Crystal  Symmetry  Functional  Resistivity at 300 K [μΩ cm]
TiSb$_{2}$  P4/nmm  DFT (PBEsol)  64
Zr$_{6}$ZnP$_{2}$  P$\bar{6}$2m  DFT (r2SCAN)  61